{"formula": "monoclinic InAl2GaSb3As", "sg": "Pm", "xc": "WC", "remark": "doubtful: it includes the strain energy of another functional's geometry", "formation energy from the elements [eV atom⁻¹]": -0.13}
{"formula": "orthorhombic ScCuGa2 intermetallic", "sg": "Cmcm", "xc": "HSE06", "formation energy from the elements [eV atom⁻¹]": -0.52}
{"formula": "orthorhombic strontium calcium magnesium chloride (Sr2CaMgCl8)", "sg": "Cmmm", "xc": "HSE06", "formation energy from the elements [eV atom⁻¹]": -2.41}
{"formula": "orthorhombic Fe4PtPdNi2 intermetallic", "sg": "Cmmm", "xc": "r2SCAN+rVV10", "formation energy from the elements [eV atom⁻¹]": -0.15}